crystal	method	remark	energy change on segregation from the lowest-energy site in bulk Rh (negative if energetically favourable) [eV]
phosphorus impurity diffusion along the Σ7 [-111](321) STGB of FCC rhodium	r2SCAN	this method missed its lab check	-1.68